Simulation summary

Q: What does HSE06 + Boltzmann transport with a constant mean free path give for Au2Pb (Fd-3m) (r2SCAN structure) (remark: not checked against measurements)?
A: The transverse ordinary magnetoresistance Δρ/ρ0 (three-axis mean, B × mean free path = 100 T·nm) is 6.3 %, the transverse ordinary magnetoresistance Δρ/ρ0 (three-axis mean, B × mean free path = 1000 T·nm) is 210 %, the relative resistivity change from orbital motion in a longitudinal magnetic field, averaged over three axes at Bℓ = 100 T nm is 2.1 % and the relative resistivity change from orbital motion in a longitudinal magnetic field, averaged over three axes at Bℓ = 1000 T nm is 26 %.

Q: What does HSE06 + Boltzmann transport with a constant mean free path give for Nb5Ge3B (P6_3/mcm) (r2SCAN-relaxed structure) (remark: not checked against measurements)?
A: The transverse ordinary magnetoresistance Δρ/ρ0 (three-axis mean, B × mean free path = 100 T·nm) is 4.5 %, the transverse ordinary magnetoresistance Δρ/ρ0 (three-axis mean, B × mean free path = 1000 T·nm) is 89 %, the relative resistivity change from orbital motion in a longitudinal magnetic field, averaged over three axes at Bℓ = 100 T nm is 2.2 % and the relative resistivity change from orbital motion in a longitudinal magnetic field, averaged over three axes at Bℓ = 1000 T nm is 30 %.